When Ca₃ReN₃ [P6₃/m] is calculated with r²SCAN, the K_0 is 73 GPa.
We ran r²SCAN on α-NbPt₃ and found that its K_0 is 271 GPa.